Simulation summary

According to HSE, W$_2$NbGe$_2$ (P4/mbm, No. 127) (on the lattice of Hf2NbGe2) has a calculated band gap of 0.00 eV.
According to HISS, Mg$_2$HfPb (P4/mmm, No. 123) (+2.25% shear strain between [100] and [001]) has a density of states within about 0.2 eV of the Fermi level of 0.336 states/eV per atom, a mean Fermi velocity of 7.535 10⁵ m/s, an energy relative to the unstrained cell of 1.849 meV/atom and a shear stress of 1.190 GPa.
According to GGA-PBEsol, NdBiTe (P4/nmm) has a largest spin moment on one atom of 3.039 μB.
At the HSE level, CaGe4O9 (C2) (+0.5% biaxial strain in the (010) plane) shows a calculated smallest direct gap of 5.099 eV.